DFT results

the H2N–Si–CH2–Si(NH)(O)–F surface dimer under +1.5% strain was studied in Quantum ESPRESSO (PBE, equivalent core), where its O 1s chemical shift equals -0.66 eV and its shift in 2p binding energy of the Si atom on the right equals 3.39 eV.
Within HSE (33% exact exchange) defect energies in mass action, Na-doped SnSe (10^18.2 cm⁻³) grown at 400 °C with an anion share of 1 is found to have a log10 of the p-type carrier density in 1/cm³ of 18.62, a log10 of the compensating charge density in e/cm³ of 12.95, a log10 dopant solubility [cm^-3] of 19.25 and a supersaturation in energy terms of -0.217 eV.
A (0001)-oriented surface of CsPt2Sn (space group R-3m, no. 166) (a different cut) was studied in DFT-PBE, where its specific surface energy equals 0.42 J/m^2.
Within DFT-PBE, the MoC gate on 2.5 nm HfO2 with a 0.7 nm SiO2 interfacial layer, 3 N in the oxygen plane and 4 Al in the plane of contact is found to have an interface separation work (W_sep) of 6.02 J/m^2.
Within DFT-PBE, BaReOsP2 (space group P4/nmm, no. 129) is found to have a volume of 20.5 Å³/atom.
Ca2MgSb2 (space group Pnma, no. 62) was studied in r2SCAN+rVV10, where its heat of formation equals -1.06 eV atom⁻¹.
Within DFT-r2SCAN, CaCo2Al3Si4 (space group P-3m1) is found to have a heat of formation of -0.32 eV atom⁻¹.
Within VASP (PBE+U), the Zn center in AlN is found to have a defect level above the VBM of 0.9442 eV and an energy of the luminescence band of 4.06 eV.